DFT results

orthorhombic WPd₂ (100) in Immm, No. 71, film 6.9 angstroms in thickness; PET-OMat-S (machine-learned potential); surface energy per unit area: 2.3 J/m2
HfSTe, ultrathin sheet; PBEsol; electronic DOS in a window of about ±0.4 eV centered on the Fermi energy: 0.196 states/eV per atom
trigonal Ta₂Mo₃C₂N₃ in P3m1, No. 156, Nb_Mo center (site 1 of 3), 1 of 12 replaced; PBEsol; electronic DOS in a window of about ±0.4 eV centered on the Fermi energy: 0.211 states/eV per atom
Sr₂Ni₃, (100)-cut slab, thickness ≈ 8 Å, Ba substituted for the outermost Sr; r2SCAN (remark: doubtful: the cell isn't fully relaxed); theoretical energy gap: 0.0 eV
Pd3In in Fmmm; HSE03; theoretical energy gap: 0.0 eV
monoclinic CsAgTeS₃ (001) in P2₁/c, No. 14, film 12.2 angstroms in thickness; HSE06; theoretical direct band gap: 0.559 eV
trigonal Sc₂S₃ (discandium trisulfide) in P3̄m1, No. 164, ultrathin sheet, number of layers: 1; rMS-RPBEl (remark: doubtful); hole effective mass m_h* harmonically averaged over directions: 0.380 m_0
tetragonal HfTiAl₂ in P4/mmm, No. 123; BEEF-vdW; electronic DOS in a window of about ±0.4 eV centered on the Fermi energy: 0.815 states/eV per atom